{"formula": "scandium silicide Sc6Si", "sg": "P6_3/mmc", "xc": "r²SCAN", "average volume per atom [Å^3/atom]": 23}
{"formula": "nickeline (NiAs)", "case": "(20-21)-oriented surface, treated as non-magnetic", "xc": "r²SCAN", "surface energy σ [J/m2]": 0.9}
{"formula": "Pt2ZrSe4", "sg": "C2/m", "xc": "r2SCAN+rVV10", "E_f [eV per atom]": -0.7}
{"formula": "SnIrO4", "sg": "P21/c", "xc": "r2SCAN+rVV10", "E_f [eV per atom]": -1.4}
{"formula": "CuZn2AlTe4", "sg": "I-42m", "xc": "r2SCAN+rVV10", "E_f [eV per atom]": -0.5}
{"formula": "indium hafnium oxide In2HfO5", "sg": "P2_1/c", "xc": "r²SCAN", "average volume per atom [Å^3/atom]": 13}
{"formula": "Tb4Fe2Ni2C4H", "sg": "P4_2/mmc", "xc": "r²SCAN", "modulus of rigidity (G) [GPa]": 63, "tensile modulus [GPa]": 163}
{"formula": "lanthanum manganese tin oxide LaMnSnO5", "sg": "P31m", "xc": "r2SCAN+U", "net spin moment [μB per atom]": 0.0}
{"formula": "Al5Sb4P", "sg": "Pna2_1", "xc": "r2SCAN+rVV10", "calculated minimum vertical gap between the valence and conduction bands [eV]": 1.49}
{"formula": "manganese thallium arsenide Mn2TlAs2", "sg": "I4/mmm", "xc": "r²SCAN", "magnetization μ_0M (r2SCAN) [T]": 0.00}
{"formula": "mercury cadmium telluride HgCdTe2", "sg": "R3m", "xc": "r2SCAN+rVV10", "crystal density [g/cc]": 6.80, "E_hull (compound itself excluded from the hull) [meV/atom]": 4, "atomisation energy per atom [eV per atom]": 2.10}
{"formula": "LaY2GaO6", "sg": "P21", "xc": "r²SCAN", "average volume per atom [Å^3/atom]": 13}
{"formula": "MnSi2P4", "sg": "Cm", "xc": "GGA-PBEsol", "K0 [GPa]": 118}
{"formula": "zinc gallium nitride Zn3GaN3", "sg": "Pnma", "xc": "r²SCAN", "average volume per atom [Å^3/atom]": 12}
{"formula": "lanthanum copper iron oxide La2CuFeO6", "sg": "R-3", "case": "element: Cu", "xc": "PBEsol+U+V (U and V by linear response)", "largest atomic magnetic moment from PBEsol+U+V [Bohr magnetons]": 3.76}
{"formula": "yttrium niobium fluoride YNbF6", "sg": "R3", "xc": "r²SCAN", "E_f [eV per atom]": -3.7}
{"formula": "cesium iron oxide CsFeO2", "sg": "P4_2/ncm", "xc": "r2SCAN+U", "energy lowering from the most stable collinear to a non-collinear spin structure [meV per magnetic atom]": 19.3, "non-collinear energy gain ΔE at fixed cell and atomic positions [meV per magnetic atom]": 15.7, "energy gain of noncoplanar order over the lowest coplanar or collinear state [meV per magnetic atom]": 0.0, "E(trial's own order) − E(lowest order found, collinear or not) [meV per magnetic atom]": 19.3, "relative spin angle θ for the closest neighbors that are not collinear [degrees]": 135, "resultant moment per magnetic site with spin orientations relaxed [Bohr magnetons]": 0.00}
{"formula": "NiAs-type FeS", "measured": "FeS (P-62c): band gap = 0.1 eV (p-type)", "xc": "HSE", "calculated minimum vertical gap between the valence and conduction bands [eV]": 1.68}
{"formula": "Sr2CaSi2O7", "sg": "P-42_1m", "xc": "r²SCAN", "modulus of rigidity (G) [GPa]": 22, "tensile modulus [GPa]": 61}
{"formula": "lithium aluminum hydride LiAlH4", "sg": "P2_1/c", "xc": "r²SCAN", "modulus of rigidity (G) [GPa]": 36, "tensile modulus [GPa]": 85}
{"formula": "potassium sodium neptunium oxide KNaNpO3", "sg": "Pmma", "xc": "r²SCAN", "average volume per atom [Å^3/atom]": 19}
{"formula": "rubidium lithium selenide RbLiSe", "sg": "P4/nmm", "xc": "r²SCAN", "calculated minimum vertical gap between the valence and conduction bands [eV]": 3.01}
{"formula": "barium nickel chloride BaNi2Cl6", "sg": "Pbcn", "xc": "r2SCAN+U", "net spin moment [μB per atom]": 0.0}
{"formula": "GeIrO3", "sg": "P-1", "xc": "r²SCAN", "average volume per atom [Å^3/atom]": 10}